| Crystal | Space group | System | Method | Remark | Smallest-magnitude principal value of the ²⁷Al hyperfine tensor [MHz] | Intermediate-magnitude principal component of A(²⁷Al) [MHz] | ²⁷Al principal hyperfine constant Aii (largest in magnitude) [MHz] |
|---|---|---|---|---|---|---|---|
| wurtzite aluminium nitride | #186 | defect pair of a Zr-on-Al substitution and a Ge-on-Al substitution, charge +1, spin 1/2, about Cs symmetry, nucleus: Al with 4 N at 1.85 to 1.90 Å, 3.2 Å from the atom with the most spin, mean of 2 alike | HSE06 | this charge is never the stable one; the isotropic part lacks core polarization | 9.80 | 10.4 | 13.1 |
| alpha-aluminium oxide | - | defect pair of a vacancy on the Al sublattice and a Hf-on-Al substitution, charge 0, spin 1, about C1 symmetry, nucleus: Al with 6 O at 1.82 to 1.98 Å, 1.93 Å from the atom with the most spin, mean of 2 alike | HSE06 | the isotropic part lacks core polarization | -10.6 | -12.5 | -12.6 |